Crystal	Space group	Theory	ΔHf [eV/atom]
Sn5SSe2Te2	I4mm	MACE-MPA-0 (machine-learned potential)	-0.36
PtNi2Cu3	P-6m2	MACE-MPA-0 (machine-learned potential)	0.01
LaPtGe3	I4mm	MACE-MPA-0 (machine-learned potential)	-0.77
MgHfF6	Fm-3m	GGA-PBEsol	-3.76
SrMgAg2Si2	P-3m1	GGA-PBEsol	-0.26
Sc2Co3Ir3B4	Cmmm	GGA-PBEsol	-0.61
GePb3	I-42d	r2SCAN meta-GGA	0.20
Ta2W3N5	P-6m2	GGA-PBEsol	-0.68
AuCuGa2Te3Se	Cm	r2SCAN meta-GGA	-0.32
Mg2Cd2ZnTe5	R3m	r2SCAN+D3(BJ)-ATM	-0.72
Ti2InAl	I-4m2	GGA-PBEsol	-0.26
LaRhGa6	P4/mmm	optB88-vdW	-0.51